Computed values

ordered Cd0.2Zn0.8O (I-4m2); r2SCAN (remark: doubtful); directionally averaged hole effective mass (harmonic mean): 0.422 m0
Na2CaSiSe4 (I-42m); PBEsol; elastic modulus C44: -2.18 GPa
AgSb3 (P4/mmm); r2SCAN; formation energy: 0.31 eV/atom
HfPt2Au (I4/mmm), -1% biaxial strain in the (001) plane; HSE06 (remark: without LO-TO splitting); highest optical phonon frequency at Γ: 156 cm-1